Within r²SCAN, AlN (F-43m) (in tension along [100], other stresses relaxed) is found to have a volume change at 1% tensile strain of 0.3 %, a volume change at 2.5% tensile strain of 0.8 %, a volume change at 5% tensile strain of 1.8 %, a volume change at 7.5% tensile strain of 2.8 %, a volume change at 10% tensile strain of 4.0 % and a volume change at 12.5% tensile strain of 5.3 %. Within r²SCAN, N in an interstitial position adjacent to a Ta vacancy in cubic Ta (Im-3m, #229) is found to have a defect relaxation volume (216-site supercell) of -2.9 Å^3, a nearest defect atom–Ta distance of 2.12 Å, a distance from the N defect atom to the center of the vacant site of 1.58 Å and a Bader charge of the N defect atom of -1.74 e. A Ru atom (bonded to 10 C, and to Hf of the surface) of intact adsorbed RuCp2 on a-HfO2 (6.7 F/nm²) (coverage 0.84 per nm²) was studied in HSE06 ΔSCF on r2SCAN+rVV10 geometries (remark: not checked against measurements; one small patch, and a learned potential made the glass; the surface is metastable, as it has a lower form; less sure for a transition metal in a compound), where its core-level Ru 3d5/2 binding-energy shift (relative to Ru bonded to 10 C in gaseous RuCp2) equals 0.53 eV. The B–vacancy pair in diamond-cubic Ge (Fd-3m, #227) (net spin 1 μB at charge -2 and 0 μB at charge -3) was studied in HISS + one-dimensional multiphonon theory with HSE06 coupling (remark: the pair isn't bound at some charges; other routes probably dominate; such values missed their lab check badly, and real capture can be far faster), where its direct MPE electron capture cross section at 300 K (initial charge -2) equals 1.1e-16 cm². Within r²SCAN, Zn2SnO4 (P4122) doped to 1.5×10²¹ cm⁻³ with Ce on the Zn sublattice (6.25% of sites) (periodic array of neutral dopants, site beside 4 O, at the undoped r2SCAN lattice, site symmetry 2, no spin-orbit coupling) (remark: not checked against measurements) is found to have a Fermi level relative to the conduction band minimum of 1.308 eV. thermal atomic layer deposition of MoSi2 from MoF5 followed by Si3H8 on the Si-terminated (112) surface of tetragonal MoSi2 (doses: 10 Pa for 2 s then 100 Pa for 10 s, with 5 s purges) was studied in a mean-field microkinetic model on optB88-vdW//rev-vdW-DF2 (worse than guessing on published processes) (remark: this model missed its lab check; growth from the precursor alone may be false; saturation is unsure, as dense layers rebuild the surface; unlimited, CVD-like growth from an endless supply of gas, off the film's composition; the outcome rests on a by-product's vapour pressure, which is very unsure), where its net Si GPC at 200 °C equals 0.062 atoms/nm². Within HSE, Ta on Hf's site in HfZrO4 (P21) (an ordered alloy) (remark: spin-orbit coupling matters here, and is left out; less sure for a partly filled d or f shell; a charge may not be stable; the carriers may be the host's own; the host's gap may be too narrow; this method missed its lab check) is found to have a (3-/4-) charge transition level above the VBM of 5.25 eV and a (3-/4-) charge transition level below the CBM of 0.49 eV. Within HSE, a missing B atom adjacent to H in an interstitial position in cubic BN (charge 0, spin 1, about C3v symmetry, nucleus: N with 4 B at 1.56 to 1.58 Å, 2.45 Å from the atom with the most spin, mean of 3 alike) is found to have a principal component of A(¹⁴N) with the smallest absolute value of 1.57 MHz, a ¹⁴N HFC principal value A_ii (second largest in magnitude) of 1.60 MHz, a largest-magnitude principal component of the nitrogen-14 hyperfine interaction of 4.85 MHz and a core contribution to A_iso(¹⁴N) of -0.98 MHz. Within HSE06 at r2SCAN's lattice, a C-on-Al substitution adjacent to an Y-on-Al substitution in sapphire (Al2O3) (charge -1, C1 symmetry, local vibrational mode: the 2nd highest of 2 found about its light atoms) (remark: its lab check passed, but had no case like this; the structure may be metastable in r2SCAN; may lie within the host's longitudinal optical band) is found to have a harmonic frequency ω of 936 cm-1. Within HSE06 on r2SCAN geometries, an O atom (bonded to 1 In and 2 Ga; 2.78 Å from the defect) at an O vacancy (charge 0; the missing O was bonded to 2 In and 1 Ga; nearest metals In at 1.3 Å, In at 1.8 Å, Ga at 2.9 Å, Zn at 3.3 Å and Zn at 3.5 Å) in amorphous 1:3:2 indium-gallium-zinc oxide (remark: such values missed their lab check; a learned potential made the glass) is found to have a ¹⁷O QCC (C_Q) of 5.93 MHz. Within ωB97M-V//r2SCAN+rVV10, the reaction Hf* + 4 F* + 2 PMe3(g) → Hf vacancy + HfF4(PMe3)2(g) at a top Hf atom (originally bonded to 6 F) on a-HfOF2 (1.39 nm² cell) (remark: not checked against measurements; one site of one small amorphous model) is found to have a ΔE_rxn per atom removed (overall reaction) of 1.37 eV. A Sn-on-Si substitution adjacent to the O self-interstitial in α-quartz SiO2 (in its lowest form at each charge) was studied in DD-r2SCAN (remark: the supercell may bias an open shell's anisotropy; not checked against measurements), where its slope of defect formation energy vs. (001) biaxial tensile strain, charge state +1, Fermi level at VBM equals -105 meV/%, its strain derivative of the defect formation energy for uniaxial stress along [100] (tensile strain positive), charge state +1, E_F at the VBM, minimum over defect orientations equals -96 meV/% and its strain coefficient of the formation energy (tension positive) for uniaxial loading along [100] with free lateral relaxation, most positive over orientations, charge +1, Fermi level at E_V equals 39 meV/%. Within a mean-field microkinetic model on r2SCAN+rVV10//rev-vdW-DF2 (worse than guessing on published processes), thermal ALD of Ni on Ni(111) from Ni(tmeda)Cl2, then CH3CH2I, then H2 (doses: 10 Pa for 2 s then 100 Pa for 10 s then 100 Pa for 10 s, with 5 s purges, tmeda: tetramethylethylenediamine) (remark: this model missed its lab check; the model has no sink for the precursor's carbon, so any that stays limits growth; the precursor may be bound too weakly, as this method favours another spin; no growth of Ni; that may be false, as this functional puts deposition too far uphill) is found to have a net Ni GPC at 100 °C of 0.0051 atoms/nm² and a net Ni GPC at 200 °C of 0.00 atoms/nm². An O atom (bonded to 3 In and 1 Zn; 3.17 Å from the defect) at interstitial H (charge +1; as a hydroxyl; nearest metals In at 2.6 Å, Zn at 2.6 Å, In at 2.7 Å, In at 2.7 Å and In at 3.0 Å) in amorphous indium-zinc oxide (2:1 In:Zn) was studied in r²SCAN (remark: not checked against measurements; a learned potential made the glass; includes a lasting rearrangement of the glass; without the cell's charged background, about 0.2 eV higher per unit of positive charge; with the core hole its sign may differ), where its ΔE_B(O 1s, initial state) with respect to the pristine-film O average equals 0.29 eV and its initial-state contribution to the O 1s binding energy shift, referenced to the same atom with no defect present equals -0.21 eV. Within HSE, an O vacancy with added 2 F near the interface of SiO2 on Si(001) (model 2) (1.4 Å into the amorphous SiO2 from interface 1) (remark: one site in one model; not checked against measurements) is found to have an energy change on passivation, with atoms exchanged with F2 molecules and the Fermi level at the centre of the silicon band gap (negative if energy is released) of -8.47 eV and a passivation reaction energy (negative if exothermic) from 2 HF, releasing H2 (Fermi level at mid-gap of Si) of -2.66 eV. Within harmonic transition-state theory on optB88-vdW//rev-vdW-DF2, detachment of acac from BH2 in BH2OC(CH3)(CHC(CH3)(O))* on Rh(100), with both fragments remaining adsorbed (acac: acetylacetonate) (remark: the same calculation in rev-vdW-DF2 missed its lab check on barriers; further bonds break past the saddle) is found to have a log10 of the reverse rate coefficient in s⁻¹ per surface site at 300 °C, for unit coverages of the reacting species of 2.3 and a log10 of the reactive sticking coefficient at 300 °C of 0.0.